Simulation summary

| compound | space group | theory | result |
|---|---|---|---|
| LaRh2GaSi | No. 129 | DFT (r2SCAN) | reflectance trough wavelength 530 nm; R at the reflectance dip 47 % |
| Ba2Au3In4Bi | No. 115 | DFT (r2SCAN) | absorption cross section per particle volume (C_abs/V) for a small sphere immersed in water, 400 to 700 nm 18 μm²/μm³; absorption cross section per particle volume (C_abs/V) for a small sphere immersed in water, 700 to 1350 nm 5.3 μm²/μm³ |
| Hf2ZrNiPd3As4 | No. 6 | DFT (r2SCAN) | nearest-neighbour Ni–As distance 2.40 Å; nearest-neighbour Pd–As distance 2.50 Å; nearest-neighbour Hf–As distance 2.59 Å; nearest-neighbour Zr–As distance 2.75 Å |
| La5Cu2Ge | I4/mcm | DFT (r2SCAN) | net magnetic moment μ 0.09 Bohr magnetons per atom |